GeNbO$_8$SiY in I$\bar{4}$m2
functional: MACE-MPA-0 (machine-learned potential)
remark: without LO-TO splitting
ω$_{max}$(Γ): 981 cm⁻¹